DFT results

Crystal & Space group & Case & Theory & Remark & Conduction band minimum below the vacuum level [eV] \\
\hline
orthorhombic Cd$_{3}$Se$_{2}$Te & Imm2 & (010) surface, 6.6 Å thin film & DFT (LDA) & - & 4.3 \\
orthorhombic GaInSe$_{3}$ & Cmc2$_{1}$ & free-standing 2D crystal, 1L & r2SCAN+rVV10 & - & 4.6 \\
monoclinic TiHf$_{2}$Mg$_{3}$N$_{6}$ & C2/m & (100) surface, 13.2 Å thin film & HSEsol & - & 2.5 \\
trigonal AlSiO$_{3}$ & P$\bar{3}$1m & (10$\bar{1}$0) surface, 8.2 Å thin film & r2SCAN+D4 & - & 1.7 \\
trigonal OsRuSrO$_{6}$ & P312 & (11$\bar{2}$0) surface, 10.5 Å thin film & DFT-HSE06 & doubtful & 4.0 \\
WMo2S5Te & Cm & sheet, 2 layers & HSE06+D3(BJ) & doubtful & 3.6 \\
cubic AlTl$_{2}$NaF$_{6}$ & Fm$\bar{3}$m & (110) surface, 5.9 Å thin film & DFT-HSE06 & - & 2.3 \\
Sc2In2GaN5 & Immm & (010) surface, 9.1 Å film & DFT-r2SCAN & - & 3.1 \\
orthorhombic Ag$_{2}$GeS$_{2}$Te & Imm2 & (010) surface, 11.9 Å thin film & r2SCAN+D3(BJ) & - & 4.6 \\
tetragonal Rb$_{2}$N$_{3}$I & P4/mbm & (100) surface, 9.3 Å thin film & MS1 & - & 0.9 \\
orthorhombic Sr$_{2}$OTe & Cmcm & (110) surface, 16.2 Å thin film & vdW-DF-cx & - & 2.8 \\
tetragonal BiCa$_{4}$Te$_{2}$Br & I4/mmm & (100) surface, 9.4 Å thin film & DFT-r2SCAN & - & 2.5 \\
Mg3V2O8 & R-3m & (0001) surface, 13.7 Å film & MS2 & - & 5.3 \\
rhombohedral magnesium hexafluorostannate (MgSnF$_{6}$) & R$\bar{3}$ & (11$\bar{2}$0) surface, 8.0 Å thin film & HSE12 & - & 3.8 \\
tetragonal ordered MgSe$_{0.8}$Te$_{0.2}$ & I$\bar{4}$m2 & (100) surface, 4.3 Å thin film & DFT-HSE06 & - & 3.0 \\
tetragonal cadmium monoxide (CdO) & I4/mcm & (101) surface, 8.0 Å thin film & rev-vdW-DF2 & - & 5.0 \\
rhombohedral chromic chloride & - & free-standing 2D crystal, 1L & DFT-r2SCAN & - & 4.9 \\
monoclinic KRbSe$_{5}$ & Cm & (010) surface, 16.8 Å thin film & DFT-PBEsol & - & 3.7 \\
anticotunnite dilithium sulfide & - & (010) surface, 9.4 Å thin film & rMGGAC & - & 1.2 \\
orthorhombic ordered Cs$_{0.2}$Rb$_{0.8}$Br & Immm & (100) surface, 9.8 Å thin film & DFT (LDA) & - & 2.0 \\
triclinic CuAsO$_{2}$ & P$\bar{1}$ & free-standing 2D crystal, 1L & HSE06+D3(BJ) & - & 2.1 \\
tetragonal ordered Mg$_{0.5}$Hg$_{0.5}$Te & I$\bar{4}$2d & (110) surface, 11.4 Å thin film & DFT-r2SCAN & - & 3.9 \\
monoclinic Mo$_{5}$S$_{7}$SeTe$_{2}$ & Cm & free-standing 2D crystal, 2 ML & r2SCAN+D3(BJ) & doubtful & 4.3 \\
orthorhombic SnZrSe$_{4}$ & Pmn2$_{1}$ & free-standing 2D crystal, 2 ML & HSE06+D3(BJ) & doubtful & 6.0 \\
Cs2ZnSnTe4 & I-42m & (100) surface, 9.0 Å film & DFT-HSE06 & - & 3.5 \\
RhBiBr$_{6}$ & - & free-standing 2D crystal & r2SCAN+D3(BJ) & - & 4.8 \\
tetragonal Ga$_{2}$Sr$_{3}$O$_{6}$ & I4/mmm & (101) surface, 11.3 Å thin film & DFT-PBEsol & - & 3.4 \\
cubic ReSrF$_{6}$ & Fm$\bar{3}$m & (110) surface, 9.2 Å thin film & HISS & - & 3.5 \\
monoclinic dilead trioxide (Pb$_{2}$O$_{3}$) & P2$_{1}$/c & (001) surface, 3.6 Å thin film & HISS & - & 4.1 \\
hexagonal AgBaP & P6$_{3}$/mmc & (11$\bar{2}$0) surface, 8.9 Å thin film & DFT-r2SCAN & - & 2.5 \\
ZrSSe & - & free-standing 2D crystal & DFT-PBEsol & doubtful & 5.2 \\
InAl3Sb4 & Cm & (010) surface, 4.4 Å film & DFT-r2SCAN & - & 3.7 \\